We ran r2SCAN+rVV10//rev-vdW-DF2 on the reaction Rh(CH2CHCH2)* → Rh* + CH2CHCH2* on Al/Rh-terminated RhAl(110) precovered with 3.0 I per nm² (1.01 nm² cell) (remark: the same calculation in rev-vdW-DF2 missed its lab check on clean surfaces' barriers; DFT didn't follow the whole path) and found that its forward activation barrier from the adsorbed reactant is 1.33 eV, its Ea,rev (from separately adsorbed products) is 1.03 eV and its coverage-induced shift of the transition-state energy from its clean-surface value, both relative to the gas phase is -0.32 eV.
We ran DFT-r2SCAN on In solute at the (10-13)[1-210] symmetrical tilt grain boundary in hcp Ru (one solute atom per 0.67 nm²) (remark: this method missed its lab check) and found that its lowest segregation energy, referenced to a substitutional site in bulk Ru (negative values favour segregation) is -0.90 eV.
When the aqueous cleavage of the Si-Si bond of Si(SiH3)2(OH)-SiH3 (a cluster model of silicon) by OH⁻ (4 further explicit waters, etchant at 1 mol/L, associative path) is calculated with B3LYP-D4/C-PCM (remark: this method missed its lab check), the G(top) − G(bottom) at 25 °C for the two points that set the ωB97M-V barrier is 53.9 kJ/mol.
When the He–vacancy complex in Ta (Im-3m, cubic) is calculated with r2SCAN+rVV10 on rescaled r2SCAN geometries (remark: not checked against measurements), the log10 of the vacancy concentration per host atom required to trap 50% of the He at 100 °C is -20.5, the log10 of the vacancy concentration per host atom required to trap 50% of the He at 400 °C is -11.4 and the log10 of the vacancy concentration per host atom required to trap 50% of the He at 800 °C is -7.1.
We ran LAK on r2SCAN geometries on a Zn atom (bonded to 4 O; 3.61 Å from the defect) at an O vacancy (charge 0; the missing O was bonded to 2 Ga and 1 Zn; nearest metals Zn at 1.5 Å, Ga at 1.9 Å, Ga at 2.4 Å, Ga at 2.9 Å and Zn at 3.2 Å) in non-crystalline Ga-Zn oxide of metal composition Ga:Zn = 1:2 (remark: such values missed their lab check; a learned potential made the glass; includes a lasting rearrangement of the glass) and found that its ⁶⁷Zn quadrupolar coupling constant C_Q is 22.6 MHz.
We ran HSE06-D3(BJ)//r2SCAN+rVV10 on the ligand transfer F* + SnCl4 → Cl* + SnFCl3, which hands Cl to a top Hf atom (originally bonded to 6 F) on glassy HfF4 (1.39 nm² cell) (remark: not checked against measurements; one site of one small amorphous model) and found that its pre-reaction adsorption energy, negative for a bound state is -0.75 eV, its ΔEr from isolated reactants to desorbed products is 0.53 eV, its reaction energy to the adsorbed products, referenced to the separated reactants, excluding desorption is -0.44 eV and its energy to desorb the gaseous product is 0.97 eV.
We ran ωB97X-D3(BJ) on the product complex of the gas-phase ligand exchange Ir(Me-amd)(CO)2 + SiH2Cl2 → IrCl(CO)2 + SiH2ClN(C(CH3)(NCH3))(CH3) (singlet; Me-amd: N,N'-dimethylacetamidinate) and found that its r(Ir–N) of the scissile bond is 2.10 Å, its bond order (Mayer) of the Ir–N bond broken on going from reactants to products is 0.45, its r(Si–Cl) of the scissile bond is 3.86 Å, its bond order (Mayer) of the Si–Cl bond broken on going from reactants to products is 0.02, its Ir-Cl internuclear distance for the bond formed in going from reactants to products is 2.35 Å and its Mayer bond order of the new Ir–Cl bond made by the reaction is 0.72.
When Si3Ge (space group P-4m2) in which Be replaces 6.25% of the Ge atoms (7.5×10²⁰ cm⁻³) (ordered alloy, periodic array of neutral dopants, at the undoped r2SCAN lattice, no spin-orbit coupling) is calculated with TASK on r2SCAN geometries (remark: the same calculation in HSE06 missed its lab check), the calculated doping-induced change in the separation of the host-like conduction and valence band edges is -0.080 eV.
When an O atom (bonded to 2 In and 1 Ga; 2.79 Å from the defect) at interstitial H (charge +1; as a hydroxyl; nearest metals Zn at 2.4 Å, Ga at 2.4 Å, In at 2.4 Å, In at 2.5 Å and Zn at 2.6 Å) in amorphous 5:1:3 indium-gallium-zinc oxide is calculated with LAK on r2SCAN geometries (remark: such values missed their lab check; a learned potential made the glass), the NQCC C_Q for ¹⁷O is 4.92 MHz.
When an ordered monolayer of the phosphonic acid C11H23O3P (R-PO(OH)2 → RPO3H* + ½ H2, R = undec-10-enyl) on bare Pt(111) substrate is calculated with r2SCAN+rVV10 on rev-vdW-DF2 geometries (remark: not checked against measurements; a small difference, which magnifies errors), the energy change per molecule added on taking the packing density from 3.75 to 4.28 per nm² (negative if energy is released) is -1.7 eV.
When an O atom (bonded to 1 In and 2 Ga; 3.21 Å from the defect) at interstitial H (charge -1; as a hydroxyl; nearest metals Ga at 2.4 Å, In at 2.5 Å, In at 2.6 Å, Ga at 2.6 Å and Ga at 2.8 Å) in non-crystalline In-Ga oxide of metal composition In:Ga = 1:1 is calculated with LAK on r2SCAN geometries (remark: such values missed their lab check; a learned potential made the glass; it may ionize in a larger cell; metals trap two of the electrons, and in HSE06 such forms are almost never as stable as charge +1; includes a lasting rearrangement of the glass), the NQCC C_Q for ¹⁷O is 4.97 MHz.
When perovskite PbTiO3 ((110) film at -2% biaxial strain, space group Pm, pseudocubic axes a ≤ b) is calculated with DFT-PBEsol (remark: not checked against measurements; the cell is polar, so this may be a frozen ferroelectric's response), the ionic polarization calculated from formal charges is 49.0 μC/cm2.
We ran ωB97M-V/SMD//B3LYP-D4 on the reaction of SiF3–NHBH2 (model compound for SiBN) with HF and the H3O⁺ ion that cleaves the Si–N linkage in water (3 further explicit waters, etchant at 1 mol/L, its parts already together, associative path) (remark: this method missed its lab check; the change with temperature is unreliable; ωB97M-V's Si-N barriers are far below those from measured etch rates) and found that its largest free energy barrier at 80 °C measured from the reactants or any preceding minimum is 67.3 kJ/mol and its common logarithm of the transition-state theory (TST) rate per bond per second with 1 molar pre-associated etchant at 80 °C is 2.9.
When the recoil ejection of TiO from the surface of clean TiN(100) after replacing N with 2 O at 8.4 nm⁻² (kick along the outward normal to the group TiO as a whole with ligands that it shared with its neighbours, which has 1 Ti-N, 3 Ti-O and 2 O-Ti bonds to the surface and whose Ti lies 2.55 Å below the highest atom, 0.71 nm² cell at 0 K, one trajectory after a recoil of 12.57 eV) is calculated with r2SCAN molecular dynamics, the magnetic moment summed over the atomic spheres of the TiO at 99.55 fs is 1.20 μB, the magnetic moment summed over the atomic spheres of the TiO at 127.61 fs is 1.18 μB, the magnetic moment summed over the atomic spheres of the TiO at 155.68 fs is 1.16 μB and the magnetic moment summed over the atomic spheres of the TiO at 189.37 fs is 1.16 μB.
We ran rev-vdW-DF2 on r2SCAN+rVV10 geometries on the reaction Si-N + HBr → Si-Br + H-N of one molecule with one Si-N bond in Si4O5N2 glass (at one 1.75 Å bond picked for a low transition state, with the attacked Si bonded to 2 O and 2 N, and the leaving N to 3 Si at angles of 115° and 129° to the bond) (remark: the same calculation in r2SCAN+rVV10 missed its lab check on reaction energies; a learned potential made the glass; the attacked bond doesn't fully break) and found that its energy change on reaction, starting from the free gas and the gas-free glass (negative when favoured) is -0.17 eV.
We ran r2SCAN ΔSCF on the P_{S}–Vac_{Mo} complex in molybdenite (MoS2) (P6_3/mmc, hexagonal) (2H polytype, at the measured lattice, charge -3, atom: P with 3 S at 2.08 to 2.60 Å and 2 Mo at 2.47 Å, part of the defect) (remark: such values missed their lab check, which had only other elements) and found that its final-state contribution to the P 2p core-level shift relative to P on the S site in charge state -1 is -0.10 eV.
We ran DFT-r2SCAN on Te on Sb's site at the Sb core of the 90° Shockley partial in GaSb (F-43m) (Burgers vector 1/6⟨112⟩, line along ⟨110⟩, glide plane (111), core structure: glide set, with the double-period reconstruction, one defect per 17.3 Å of line) (remark: not checked against measurements; includes the potential of a charged line, which depends on the cell) and found that its charge transition level ε(-1/-3) at the dislocation core, relative to the bulk VBM is 0.24 eV.
We ran HSE06 on r2SCAN geometries on a Ga atom (bonded to 5 O; 3.81 Å from the defect) at an O vacancy holding two H (charge +2; as one H on metal and a hydroxyl; the missing O was bonded to 2 Ga and 2 Zn; nearest metals Zn at 1.5 Å, Ga at 1.9 Å, Zn at 2.2 Å, Ga at 2.3 Å and Ga at 3.3 Å) in amorphous 1:3:2 indium-gallium-zinc oxide (remark: such values missed their lab check; a learned potential made the glass) and found that its ⁷¹Ga NMR quadrupolar coupling parameter C_Q is -21.3 MHz.
We ran LAK on r2SCAN geometries on an O atom (of a hydroxyl; neighbours Ga at 1.98 Å (which has 5 O), In at 2.29 Å (6 O); H at 0.966 Å; 0.97 Å from the defect) at interstitial H (charge -1; as a hydroxyl; nearest metals Ga at 2.4 Å, Ga at 2.4 Å, Ga at 2.5 Å, In at 2.6 Å and Ga at 2.8 Å) in amorphous In-Ga-Zn oxide (In:Ga:Zn = 1:4:1) (remark: such values missed their lab check; a learned potential made the glass; metals trap two of the electrons, and in HSE06 such forms are almost never as stable as charge +1; includes a lasting rearrangement of the glass) and found that its NQCC C_Q for ¹⁷O is -7.09 MHz and its electric-field-gradient (EFG) asymmetry η is 0.50.
We ran LAK on r2SCAN geometries on a Ga atom (bonded to 4 O; 3.25 Å from the defect) at an O vacancy (charge +2; the missing O was bonded to 3 Ga; nearest metals Ga at 1.6 Å, Ga at 2.5 Å, Ga at 2.7 Å, Ga at 3.2 Å and Ga at 3.3 Å) in Ga2O3 in the amorphous phase (remark: such values missed their lab check; a learned potential made the glass) and found that its ⁷¹Ga NMR quadrupolar coupling parameter C_Q is 11.2 MHz.
We ran ωB97M-V//ωB97X-D3(BJ) on the gas-phase dissociative electron attachment e⁻ + Co(CO)2(NO)(PMe3) → Co(CO)2(NO)⁻ + PMe3 (remark: not checked against measurements; spin-contaminated) and found that its thermochemical threshold at 0 K is 0.02 eV.
We ran DFT-r2SCAN on Gd on the Ge site in α-quartz GeO2 and found that its shortest Gd–O bond length, q = +3 is 2.00 Å, its displacement of Gd from the lattice site in charge state +3 is 2.15 Å, its shortest Gd–O bond length, q = +2 is 2.09 Å, its displacement of Gd from the lattice site in charge state +2 is 1.30 Å, its shortest Gd–O bond length, q = 0 is 2.10 Å and its displacement of Gd from the lattice site in charge state 0 is 0.50 Å.
When the Mg_{Hf}–W_{Hf} complex in HfZrO4 (Pc, monoclinic) (polar orthorhombic phase, Hf and Zr in alternate (001) planes, charge +1, spin 1/2, about C1 symmetry, nucleus: O with 2 Hf at 2.02 to 2.20 Å and 1 Zr at 2.16 Å, 2.64 Å from the atom with the most spin) is calculated with DFT-HSE06, the ¹⁷O hyperfine coupling (Axx + Ayy + Azz)/3 is -10.2 MHz, the A_dip(¹⁷O) (A∥ = A_iso + 2A_dip) is -9.55 MHz, the ¹⁷O CQ is 1.79 MHz, the EFG asymmetry (Vxx − Vyy)/Vzz is 0.66, the Voronoi atomic spin population ρ is 0.053 electrons and the s-projected spin magnetization within the atom's PAW sphere is 0.002 electrons.
When an ordered substitutional alloy with Cu occupying 1/16 of the Mo sites in Mo (Im-3m, cubic) (neutral Mo15Cu cell of symmetry Pm-3m, in tension along [100], other stresses relaxed) is calculated with RPBE, the true tensile stress σ at ε = 1% is 2.94 GPa, the true tensile stress σ at ε = 2.5% is 7.00 GPa, the true tensile stress σ at ε = 5% is 12.9 GPa, the true tensile stress σ at ε = 7.5% is 17.6 GPa, the true tensile stress σ at ε = 10% is 20.7 GPa and the true tensile stress σ at ε = 11.2% is 21.5 GPa.